hydroxylated m-HfO2(001) with 7.6 bridging OH groups per nm², reaction O-H* + (O)2Hf(NEtMe)2* → (O)3Hf(NEtMe)* + HNEtMe (later ligand exchange; following O-H* + Hf(NEtMe)4 → O-Hf(NEtMe)3* + HNEtMe and then O-H* + O-Hf(NEtMe)3* → (O)2Hf(NEtMe)2* + HNEtMe; the grafted Hf is bonded to three O of the surface), 1.06 nm² simulation cell by transition-state theory on ωB97M-V//r2SCAN+rVV10 (remark: r2SCAN+rVV10 missed its lab check on barriers; may be largely strain) => log10 of k in 1/s for the activated step at a temperature of 100 °C 1.3, log10 of k in 1/s for the activated step at a temperature of 200 °C 3.8, log10 of k in 1/s for the activated step at a temperature of 300 °C 5.5, log10 of k in 1/s for the activated step at a temperature of 400 °C 6.7
fcc Ir(111) with one adsorbed Cl atom per cell, 102 Å² surface cell by LAK + Boltzmann transport (remark: the same calculation in r2SCAN missed its lab check) => drift-momentum loss fraction 1 − p on electron scattering (specular = 0) 0.667, dρ/d(1/t) per surface in the thick-film limit 3.95 μΩ cm nm, diffuse-scattering cross-section of a single defect 19.4 Å², defect contribution to resistivity times film thickness, relative to the clean surface and normalized to 1 defect/nm² 1.15 μΩ cm nm
the reaction Al(CH3)3F* → Al(CH3)2F* + CH3* on Al/Ir-terminated IrAl(110) by harmonic transition-state theory on optB88-vdW//rev-vdW-DF2 (remark: the same calculation in rev-vdW-DF2 missed its lab check on barriers; no saddle was found on the path) => common logarithm of the rate constant of the back reaction in s⁻¹ per site, at 300 °C and unit coverages 7.1
OH-terminated amorphous Al2O3 (7.2 OH nm⁻²), O atom (bonded to C and Ti; accepting an H bond from O; one of 3 alike) of intact adsorbed Ti(OMe)4, areal coverage of 0.90 per square nanometer by r2SCAN ΔSCF on r2SCAN+rVV10 geometries (remark: not checked against measurements; one small patch, and a learned potential made the glass; the surface is metastable, as it has a lower form) => core-level O 1s binding-energy shift (relative to O bonded to C and Ti in gaseous Ti(OMe)4) 0.20 eV, initial-state part of the O 1s shift (relative to O bonded to C and Ti in gaseous Ti(OMe)4) 1.09 eV, final-state (screening) part of the O 1s shift (relative to O bonded to C and Ti in gaseous Ti(OMe)4) -0.89 eV
one In atom on free-standing graphene with a divacancy whose 4 rim atoms are replaced by N, where it lands by r2SCAN+rVV10 => Bader charge on the In atom 0.94 e, nearest-neighbor In–N distance 2.31 Å
a 5-layer stack of WS2 in AbA CaC AcA CaC AcA stacking, sites lettered from the bottom, anions in capitals by r2SCAN+rVV10 (remark: not checked against measurements) => valence-band maximum (VBM) at Γ vs. vacuum above the slab -5.328 eV, fraction of the VBM probability density in layer 1 from the bottom 9 %, fraction of the VBM probability density in layer 2 from the bottom 29 %, fraction of the VBM probability density in layer 3 from the bottom 35 %, fraction of the VBM probability density in layer 4 from the bottom 22 %, fraction of the VBM probability density in layer 5 from the bottom 5 %
amorphous oxide with a metal composition of In:Ga:Zn = 1:3:6, Zn atom (bonded to 4 O; 3.14 Å from the defect) at an O vacancy (charge +2; the missing O was bonded to 1 Ga and 3 Zn; nearest metals Zn at 2.1 Å, Ga at 2.3 Å, Zn at 2.5 Å, Zn at 2.6 Å and Zn at 3.1 Å) by HSE06 on r2SCAN geometries (remark: such values missed their lab check; a learned potential made the glass; includes a lasting rearrangement of the glass; the sign means little, as η is near 1) => ⁶⁷Zn NQCC (C_Q) 16.9 MHz
O-deficient site (V_O) with 2 H added, close to the a-Al2O3/a-InGaZnO4 interface, a-Al2O3 side of interface 2, d = 0.4 Å by r2SCAN meta-GGA (remark: one site in one model; includes a wider rearrangement of the stack; an unsure charge correction; a lower structure may be missing; the passivant doesn't stay bonded at the defect; not checked against measurements) => passivation reaction energy at the midgap Fermi level of amorphous InGaZnO4, chemical potential set by H2 molecules (negative if exothermic) -2.73 eV
N adatom on clean Mo(110), surface concentration 0.89E14 cm-2 by r2SCAN+rVV10 => Q_Bader(adsorbate), net -1.28 e, Δφ upon adsorption 0.06 eV, unsigned net spin moment of the adsorbate by Hirshfeld population analysis 0.00 μB
amorphous SiO2 surface with an OH density of 4.1 nm⁻², etch step (*O)2SiF2 + H2O(g) → (*O)SiF2(OH) + *OH (H2O breaking the Si-O back bond), initial Si site coordination: 2 F at 1.58/1.58 Å + 2 O at 1.59/1.61 Å, A_cell = 1.45 nm² by rev-vdW-DF2//r2SCAN+rVV10 (remark: r2SCAN+rVV10 missed its lab check on barriers; one patch of a glass that a learned potential made; one site of one small amorphous model; the reference surface relaxed to a lower form; the surface is metastable, as it has a lower form) => reaction barrier with respect to the adsorbed reactant 0.93 eV, ΔE_TS (relative to the separated reactants) 0.58 eV, E_b,rev 0.79 eV, overall energy barrier (largest energy rise from any state to any later state) 0.93 eV
Ni4 P2 Zr1 (P4_2/mnm, tetragonal), relaxed using the r2SCAN functional by r2SCAN+SOC + Boltzmann transport with a constant mean free path (remark: the same calculation in r2SCAN missed its lab check) => normal Hall coefficient at 295 K (low field along a, negative for n-type conduction) 0.776 ×10⁻¹⁰ m³/C, ordinary part of the weak-field Hall coefficient at 295 K for H//c (R_H < 0 if electron-like) -0.097 ×10⁻¹⁰ m³/C, orientation-averaged normal Hall coefficient at 295 K (low field, negative for n-type conduction) 0.485 ×10⁻¹⁰ m³/C
a-InGaZnO4 at a low density of 5.53 g/cm³, O atom (neighbours Zn at 1.88 Å (which has 2 O), Zn at 1.89 Å (4 O), In at 2.14 Å (5 O); 3.3 Å from the defect) at an O vacancy (charge 0; the missing O was bonded to 2 In, 1 Ga and 1 Zn; nearest metals Zn at 1.5 Å, Ga at 1.6 Å, In at 2.3 Å, In at 2.6 Å and Zn at 3.8 Å) by HSE06 ΔSCF on r2SCAN geometries (remark: not checked against measurements; a learned potential made the glass) => core-electron binding energy shift ΔCEBE of O 1s from the O mean in the defect-free film -0.45 eV
dissociation of adsorbed CH3CCHCCH3 into CH3CCHCCH2* and H* on Al-terminated θ-CuAl2(001) by r2SCAN+rVV10//rev-vdW-DF2 (remark: not checked against measurements) => energy of reaction with all species adsorbed separately 0.16 eV
Si, substitutional iron, charge 0, spin 2, about Cs symmetry, nucleus: Si with 4 Si at 2.34 to 2.36 Å, 3.92 Å from the atom with the most spin, mean of 3 alike by DD-PBE0 on HSE06 geometries => site spin magnetisation (Voronoi-cell integration) 0.028 electrons
gaseous SnH3(NCO), name: trihydrido(isocyanato)tin by binary-encounter-Bethe (BEB) theory on Hartree-Fock orbitals with an ωB97M-V threshold (remark: not checked against measurements) => total electron ionization cross section at 12 eV 0.156 Å², total electron ionization cross section at 15 eV 0.966 Å², total electron ionization cross section at 20 eV 2.78 Å², total electron ionization cross section at 30 eV 5.70 Å², total electron ionization cross section at 50 eV 8.08 Å², total electron ionization cross section at 70 eV 8.64 Å²
amorphous InGaO_x (In/Ga = 1/1), In atom (bonded to 6 O; 3.18 Å from the defect) at interstitial H (charge -1; as a hydroxyl; nearest metals Ga at 2.5 Å, In at 2.6 Å, In at 2.8 Å, In at 2.9 Å and In at 3.0 Å) by r2SCAN meta-GGA (remark: not checked against measurements; a learned potential made the glass; metals trap two of the electrons, and in HSE06 such forms are almost never as stable as charge +1; includes a lasting rearrangement of the glass; without the cell's charged background, about 0.2 eV higher per unit of positive charge; with the core hole its sign may differ) => initial-state ΔBE(In 1s) vs. the In mean in the defect-free film -0.52 eV, initial-state In 1s core-level shift (CLS) from the same atom's binding energy in the pristine structure -0.21 eV